[r2SCAN] cubic TiIrBe2 in Fm-3m, no. 225: ρ_calc = 9.47 g/cc, energy relative to competing phases = 135 meV/atom, E_coh per atom = 5.45 eV per atom, Fermi-level density of states = 0.30 per eV per atom
[r2SCAN] orthorhombic Ba2Si5N8 in Pmn21, no. 31: ρ_calc = 4.63 g/cc, energy relative to competing phases = -18 meV/atom, E_coh per atom = 5.75 eV per atom
[r2SCAN] (10-12) hexagonal BaZrSi3O9 surface in P-6c2, no. 188: surface energy = 1.37 J/m²
[r2SCAN] Li2HfS3 in C2/m, (021) surface: surface energy = 0.52 J/m²
[Boltzmann equation in the hybrid HSE06] cubic ZnSc2Se4 in Fd-3m, no. 227, temperature: 300: HSE06-BTE ⟨κ_l⟩ at 300 K = 6.55 W/(m K), smallest principal value of the HSE06 BTE lattice thermal conductivity tensor at 300 K = 6.55 W/(m K), κ_L,max/κ_L,min at 300 K (HSE06, BTE) = 1.00, HSE06-BTE average phonon linewidth normalized by frequency at 300 K = 1.34 %, wave-like tunneling fraction of κ_L at 300 K from the Boltzmann transport equation with HSE06 = 3.74 %
[r2SCAN+rVV10] (100) orthorhombic Al5Sb3Te3 surface in Pmm2, no. 25: surface energy = 0.63 J/m²
[r2SCAN+U, with HSE06's ε∞] monoclinic LiNi2H3P4O14 in Cc, no. 9: highest Γ-point phonon frequency including LO–TO splitting = 3107 cm-1
[r2SCAN] V3B4 in Immm: formation energy = -0.88 eV per atom [experiment: formation enthalpy = -486.6 kJ/mol, or -0.72047 eV/atom (298 K)]
[r2SCAN+rVV10] (131) orthorhombic Cu5Si2 surface in Cmcm, no. 63: surface energy = 1.33 J/m²
[r2SCAN, harmonic] Fe2TiSi in Fm-3m: min. optical phonon freq. at Γ (DFT-r2SCAN, neg. if imag.) = 314 cm-1, r2SCAN maximum zone-center phonon frequency without the nonanalytic correction = 354 cm-1, min. cell-doubling phonon freq. (r2SCAN, imaginary as negative) = 207 cm-1, r2SCAN most negative phonon frequency (0 if no imaginary modes) = 0 cm-1, maximum phonon frequency (r2SCAN) = 470 cm-1, avg. phonon freq. (DFT, r2SCAN) = 298 cm-1
[r2SCAN, from the Fermi surface] cubic AuSb in Fm-3m, no. 225: average plasma frequency = 9.98 eV
[Boltzmann equation in r2SCAN] monoclinic Sr2Ge3O8 in C2/m, no. 12: mean fractional phonon linewidth at T = 300 K from r²SCAN Boltzmann transport calculations = 16.42 %